Simulation summary

CsRb7Na16Sb8Se32 (space group I-42m), (001) surface
functional: r²SCAN
surface energy per unit area: 0.46 J m⁻²

CuCdF₄ (space group #140), (112) surface
functional: r²SCAN+U+rVV10
surface energy per unit area: 0.75 J m⁻²